We ran DD-RSH-CAM on Ga-site Pb (Pb_Ga) in GaAs (remark: a charge may not be stable; this method missed its lab check on levels) and found that its no-phonon line energy for hole trapping by the defect in charge state 0 is 1.40 eV, its reorganization energy for hole capture by the q = 0 defect is 0.17 eV, its average vibrational quantum for hole capture by a center of charge 0 is 27 meV, its S (Huang–Rhys, lower bound) for h⁺ capture at q = 0 is 6.2, its classical activation energy for non-radiative capture of a hole by the defect with charge 0 is 2.24 eV and its emission maximum assuming radiative hole capture by a center of charge 0 is 1.23 eV.
When dissociative electron attachment to gas-phase C2H5F yielding H⁻ and CH2FCH2 (parent molecule: fluoroethane) is calculated with B2GP-PLYP-D3(BJ)//ωB97X-D3(BJ) (remark: not checked against measurements), the thermochemical reaction threshold ΔE(0 K) is 3.76 eV.
We ran a collision-limit estimate on PBE0-D3(BJ) on the gas-phase reaction Rh(C5Me5)(cod) → Rh(cod) + C5Me5 (cod: 1,5-cyclooctadiene) (remark: not checked against measurements) and found that its upper bound on log10(k∞/s⁻¹) at 200 °C is -19.4, its upper bound on log10(k∞/s⁻¹) at 300 °C is -12.2 and its upper bound on log10(k∞/s⁻¹) at 400 °C is -7.2.
We ran r2SCAN ΔSCF on r2SCAN+rVV10 geometries on a Cl atom (in Cl2Zr; bonded to Zr) of the adsorbed product of the step O-H* + O-ZrCl3* → (O)2ZrCl2* + HCl (earlier: ZrCl4 binds at O-H and loses Cl as HCl) on hydroxylated α-Al2O3(0001), with 15.3 bridging OH per nm² (coverage 0.73 per nm²) (remark: not checked against measurements; the product may have lower forms) and found that its Cl 2p3/2 BE shift (reference: Cl attached to Zr in ZrCl4 vapor) is -3.75 eV, its initial-state contribution to the Cl 2p3/2 core-level shift relative to Cl bonded to Zr in gas-phase ZrCl4 is -3.01 eV and its Cl 2p3/2 BE shift due to final-state effects, referenced to Cl bound to Zr in ZrCl4 vapor is -0.74 eV.